Within ωB97M-V//ωB97X-D3(BJ), gaseous TaI3 (name: tantalum triiodide) is found to have a Ta 5d share of the extra electron's orbital in the relaxed anion of 81 %, a I 5p share of the extra electron's orbital in the relaxed anion of 15 % and a root-mean-square radius of the extra electron's orbital in the relaxed anion of 1.7 Å.

Within ωB97M-V//ωB97X-D3(BJ), gaseous Ta(NEtMe)3 (name: tris(ethylmethylamido)tantalum) (remark: the ion is at best metastable) is found to have a Ta 5d share of the extra electron's orbital in the relaxed anion of 44 %, a Ta 6s share of the extra electron's orbital in the relaxed anion of 36 %, a share of the extra electron's orbital in the relaxed anion that lies outside the free atoms' occupied shells of 11 % and a root-mean-square radius of the extra electron's orbital in the relaxed anion of 2.4 Å.

gaseous TaEtCl4 (name: tetrachloro(ethyl)tantalum) was studied in ωB97M-V//ωB97X-D3(BJ), where its Ta 5d share of the extra electron's orbital in the relaxed anion equals 72 %, its Cl 3p share of the extra electron's orbital in the relaxed anion equals 19 %, its share of the extra electron's orbital in the relaxed anion that lies outside the free atoms' occupied shells equals 6 % and its root-mean-square radius of the extra electron's orbital in the relaxed anion equals 1.7 Å.

Within ωB97M-V//ωB97X-D3(BJ), gaseous TaFCl4 (name: tetrachlorofluorotantalum) is found to have a Ta 5d share of the extra electron's orbital in the relaxed anion of 67 %, a Cl 3p share of the extra electron's orbital in the relaxed anion of 26 %, a share of the extra electron's orbital in the relaxed anion that lies outside the free atoms' occupied shells of 8 % and a root-mean-square radius of the extra electron's orbital in the relaxed anion of 1.7 Å.